Calculated properties

crystal  symmetry  system  method  remark  slope of the formation energy with tensile biaxial strain in the (001) plane (charge -1, Fermi level at the valence band top) [meV/%]  slope of the formation energy with tensile strain under uniaxial stress along [100] (charge -1, Fermi level at the valence band top) [meV/%]
monoclinic HfO₂  P2₁/c  tantalum replacing hafnium (Ta_Hf), in its lowest form at each charge  DD-r2SCAN  the supercell may bias an open shell's anisotropy; not checked against measurements  -42  -65